Simulation summary

interstitially incorporated C close to where the SiO2 film meets the 4H-SiC(11-20) substrate, 0.9 Å into the 4H-SiC from interface 1, bonded to 1 C + 2 Si at charge +2, bonded to 1 C + 3 Si at charge -2 by DFT-HSE06 (remark: one site in one model; the defect moves or rebonds away from this site) -> net spin magnetic moment in charge state +2 0.00 μ_B, C–C bond length, the shortest bond of the C atom, in charge state +2 1.393 Å, intrinsic atomic orbital charge, C atom, q = +2 -0.39 e